Calculated properties

Compound & Space group & Functional & Result \\
\hline
ZrAlAs & P4/nmm & DFT-r2SCAN & crystallographic density D_x 5.66 g cm⁻³; E_hull (compound itself excluded from the hull) 241 meV/atom; E_coh per atom 4.75 eV per atom; D(E_F) 0.48 per eV per atom \\
LuMgCrO4 & Imma & DFT-r2SCAN & crystallographic density D_x 6.30 g cm⁻³; E_hull (compound itself excluded from the hull) 119 meV/atom; E_coh per atom 5.99 eV per atom \\